Calculated properties

C in Fd-3m, interstitial H atom, charge +1, C1 but nearly C2 symmetry / RPBE at r²SCAN's lattice / mean bond length d_H–C from the defect H to its 2 nearest C atoms (96-atom host supercell, 1×1×1 k-mesh) 1.148 Å